Calculated properties

a bilayer of boron phosphide on WSSe (Se-W-S from the bottom) in AbA Ba stacking, sites lettered from the bottom, anions in capitals, strained to a common lattice by LDA (remark: not checked against measurements) → van der Waals gap (distance between facing atomic planes) 3.377 angstrom, change in electrostatic potential from the bottom vacuum to the top vacuum -619.2 mV, rigid-layer shear mode frequency 12.9 cm⁻¹, out-of-plane rigid-layer mode frequency 49.8 cm⁻¹
bilayer of α-In2Se3-type Ga2Te3 (fourfold side up) on α-In2Se3-type Ga2Te3 (fourfold side down) midway between AbBcA BcAaB and AbBcA CaBbC stacking, site order: bottom to top, uppercase = anion by LDA (remark: not checked against measurements; rough, as the gap is nearly or fully closed; a layer's own planes slip at some shifts, so it may keep its form only by symmetry) → van der Waals gap (distance between facing atomic planes) 2.663 angstrom
bilayer of HfSSe (S-Hf-Se from the bottom) on HfSSe (Se-Hf-S from the bottom) in AcB CbA stacking, site order: bottom to top, uppercase = anion by optB86b-vdW (remark: not checked against measurements; sensitive to the choice of valence shells) → van der Waals gap (distance between facing atomic planes) 3.099 angstrom
bilayer of GaSe-type Ga2SSe (Se-Ga-Ga-S from the bottom) on ZrS2 in AbC AbbA stacking, registry given bottom first, anions in caps, strained to a shared lattice constant a by rev-vdW-DF2 (remark: not checked against measurements; sensitive to the choice of valence shells) → van der Waals gap (distance between facing atomic planes) 3.035 angstrom
rhombohedrally stacked bilayer MoSi2N4 (AbBcBbA–BcCaCcB), compressive normal stress of 1 GPa across the layers, letters run bottom to top, capital letters denote anions by rev-vdW-DF2 (remark: not checked against measurements) → van der Waals gap (distance between facing atomic planes) 2.902 angstrom, change in electrostatic potential from the bottom vacuum to the top vacuum 169.0 mV, rigid-layer shear mode frequency 20.0 cm⁻¹, out-of-plane rigid-layer mode frequency 38.0 cm⁻¹, site-averaged interlayer electrostatic potential difference φ_upper − φ_lower 164.7 mV
AbbA BcA-stacked HfSSe/GaSe heterobilayer with HfSSe on top (S-Hf-Se from the bottom), registry given bottom first, anions in caps, strained to a shared lattice constant a by r2SCAN+rVV10 (remark: not checked against measurements) → van der Waals gap (distance between facing atomic planes) 3.177 angstrom, change in electrostatic potential from the bottom vacuum to the top vacuum -76.9 mV, rigid-layer shear mode frequency 13.4 cm⁻¹, out-of-plane rigid-layer mode frequency 26.9 cm⁻¹, electron transfer from the bottom layer to the top layer 0.44 ×10¹² cm⁻²
a bilayer of PtSSe (S-Pt-Se from the bottom) on PtSSe (Se-Pt-S from the bottom) in AcB CbA stacking, sites lettered from the bottom, anions in capitals by r2SCAN+rVV10 (remark: not checked against measurements) → van der Waals gap (distance between facing atomic planes) 3.010 angstrom, rigid-layer shear mode frequency 13.3 cm⁻¹, out-of-plane rigid-layer mode frequency 28.7 cm⁻¹
2L MgBr2 with antiparallel AbC-AcB stacking order, site order: bottom to top, uppercase = anion by optB86b-vdW (remark: not checked against measurements; sensitive to the choice of valence shells) → van der Waals gap (distance between facing atomic planes) 3.257 angstrom
a bilayer of GaSe-type Ga2SeTe (Te-Ga-Ga-Se from the bottom) on SnSe2 in AbC AccA stacking, sites lettered from the bottom, anions in capitals, strained to a common lattice by LDA (remark: not checked against measurements; rough, as the gap is nearly or fully closed) → van der Waals gap (distance between facing atomic planes) 3.014 angstrom, change in electrostatic potential from the bottom vacuum to the top vacuum 133.7 mV, rigid-layer shear mode frequency 17.9 cm⁻¹, out-of-plane rigid-layer mode frequency 27.7 cm⁻¹
SnS2-supported SnSSe layer (S-Sn-Se upward) in AbC AcB registry, registry given bottom first, anions in caps, strained to a shared lattice constant a by LDA (remark: not checked against measurements) → van der Waals gap (distance between facing atomic planes) 2.746 angstrom, change in electrostatic potential from the bottom vacuum to the top vacuum 328.8 mV, rigid-layer shear mode frequency 21.9 cm⁻¹, out-of-plane rigid-layer mode frequency 32.6 cm⁻¹
bilayer of WSiGeN4 (N-Ge-N-W-N-Si-N from the bottom) on MoSi2N4 in AbBcBbA BaAcAaB stacking, registry given bottom first, anions in caps, strained to a shared lattice constant a by optB86b-vdW (remark: not checked against measurements) → van der Waals gap (distance between facing atomic planes) 2.844 angstrom, change in electrostatic potential from the bottom vacuum to the top vacuum 612.0 mV, rigid-layer shear mode frequency 21.3 cm⁻¹, out-of-plane rigid-layer mode frequency 31.1 cm⁻¹
antiparallel bilayer of GaSe-type AlSe on GaSe in AbbA BaaB stacking, registry given bottom first, anions in caps, strained to a shared lattice constant a by r2SCAN+rVV10 (remark: not checked against measurements) → van der Waals gap (distance between facing atomic planes) 3.358 angstrom, change in electrostatic potential from the bottom vacuum to the top vacuum 27.5 mV, rigid-layer shear mode frequency 13.4 cm⁻¹, out-of-plane rigid-layer mode frequency 27.2 cm⁻¹, electron transfer from the bottom layer to the top layer -0.65 ×10¹² cm⁻²